First-principles data

AuNi2 in I4/mmm / r2SCAN / formation energy per atom 0.12 eV per atom
InGaAl4P2Sb4 in #8 / PBEsol / formation energy per atom -0.20 eV per atom
HfNiP in #187 / HSE06 / formation energy per atom -1.21 eV per atom
Ca3Ga2O6 in #139 / LDA / formation energy per atom -2.72 eV per atom
Ta2NbV2 in #38 / r2SCAN / formation energy per atom 0.04 eV per atom
Ta2Nb4C3 in #156 / r²SCAN-L (remark: doubtful: it includes the strain energy of another functional's geometry) / formation energy per atom -0.61 eV per atom
InGaS2Te in Cc / SCAN+rVV10 / formation energy per atom -0.58 eV per atom
Al2Ga3N3O3 in Pmm2 / r2SCAN / formation energy per atom -1.62 eV per atom
VNi2 in #63 / HSE06 (remark: doubtful) / formation energy per atom -0.17 eV per atom
AgMnInTe3 in #1 / r²SCAN+rVV10 (remark: doubtful: it includes the strain energy of another functional's geometry) / formation energy per atom -0.39 eV per atom
Ba2HgAuAs2 in #187 / PBEsol / formation energy per atom -0.80 eV per atom
MgCd3S2Se2 in #160 / HSE06 / formation energy per atom -0.94 eV per atom
LaSeCl in Pnma / LDA (remark: doubtful: it includes the strain energy of another functional's geometry) / formation energy per atom -2.34 eV per atom
YAu5 in P-62m / revTPSS / formation energy per atom -0.41 eV per atom
Tl2PdCl3Br in #38 / PBEsol / formation energy per atom -0.81 eV per atom
GeInSbSe in #156 / HSE06+D3(BJ) / formation energy per atom -0.22 eV per atom